Computed values

compound & system & functional & remark & result \\
\hline
orthorhombic Pca2_1 HfO$_2$:Ca (3.12% of cation sites) with compensating vacancies on 1.56% and additional uncompensated vacancies on 1.56% of the O sites & zero stress, single Hf$_{31}$CaO$_{62}$ SQS, homogeneous polarization switching via Pbcm, O ions crossing the cation planes & HSE06 on r²SCAN+rVV10 geometries & - & theoretical bandgap energy (at the transition state) 2.14 eV \\
w-Al$_{0.67}$Sc$_{0.33}$N with 12.5% O on the anion sublattice and 4.17% compensating vacancies on the cation sublattice & zero stress, one Al$_{30}$Sc$_{16}$N$_{42}$O$_6$ SQS supercell, best unconstrained minimum-energy path found for switching 48 f.u. & HSE06 on r²SCAN+rVV10 geometries & - & theoretical bandgap energy (at the transition state) 4.13 eV \\
cation-codoped polar orthorhombic HfO$_2$ containing La (6.25% of cation sites) and Nb (6.25% of cation sites) & 0 GPa, Hf$_{28}$La$_2$Nb$_2$O$_{64}$ quasirandom supercell, single configuration & HSE06 on r²SCAN+rVV10 geometries & not checked against measurements & theoretical bandgap energy (counting any defect levels) 4.59 eV \\
La-doped wurtzite Al$_{0.83}$Sc$_{0.17}$N with La on 8.33% of cation sites & 0 GPa, Al$_{36}$Sc$_8$La$_4$N$_{48}$ quasirandom supercell, single configuration & GGA-PBEsol & the same calculation in HSE06 missed its lab check & theoretical bandgap energy (counting any defect levels) 2.48 eV \\
defect-pyrochlore SrSnO3 & stress-free, space group Fd-3m & HSE06 on r²SCAN+rVV10 geometries & not checked against measurements; the defect-pyrochlore cell's phonons weren't tested & theoretical bandgap energy 1.23 eV \\
tetragonal (P42/nmc) ZrO2 with Sc on 3.12% of the cation sites and V on 3.12% of the cation sites & stress-free, one quasi-random Zr30ScVO64 cell & HSE & not checked against measurements & theoretical bandgap energy (counting any defect levels) 4.30 eV \\
Lu-doped wurtzite Al$_{0.67}$Sc$_{0.33}$N with Lu on 2.08% of cation sites & zero stress, one Al$_{31}$Sc$_{16}$LuN$_{48}$ SQS supercell, best unconstrained minimum-energy path found for switching 48 f.u. & HSE06 on r²SCAN+rVV10 geometries & - & theoretical bandgap energy (at the transition state) 3.93 eV \\
polar orthorhombic HfO$_2$ (space group Pca2₁) & coherent with the (011) plane of the polar phase at +2% biaxial strain, in its own most stable orientation & HSE06 on r²SCAN+rVV10 geometries & not checked against measurements & theoretical bandgap energy 6.11 eV \\
Pca2₁ HfO$_2$ with 6.25% Gd on cation sites, compensated by vacancies on 1.56% of O sites & (001) film, -1% biaxial strain, one Hf$_{30}$Gd$_2$O$_{63}$ SQS & r²SCAN+rVV10 & not checked against measurements; 4f levels left out & theoretical bandgap energy (counting any defect levels) 3.80 eV \\
monoclinic (P21/c) HfO2 with La on 6.25% of the cation sites, Y on 6.25% of the cation sites and compensating vacancies on 3.12% of the O sites & stress-free, one quasi-random Hf28La2Y2O62 cell & HSE06 on r²SCAN+rVV10 geometries & not checked against measurements & theoretical bandgap energy (counting any defect levels) 4.96 eV \\
vacancy-compensated Sr-doped HfO$_2$ (monoclinic, P21/c) with 3.12% Sr on cation sites and 1.56% vacancies on O sites & 0 GPa, Hf$_{31}$SrO$_{63}$ quasirandom supercell, single configuration & HSE & not checked against measurements & theoretical bandgap energy (counting any defect levels) 5.48 eV \\
Hf$_{0.5}$Zr$_{0.5}$O$_2$ in the orthorhombic Pbcn structure with 3.12% Be on the cation sublattice and 1.56% charge-compensating vacancies on the O sublattice & 0 GPa, Zr$_{16}$Hf$_{15}$BeO$_{63}$ quasirandom supercell, single configuration & GGA-PBEsol & not checked against measurements & theoretical bandgap energy (counting any defect levels) 4.18 eV \\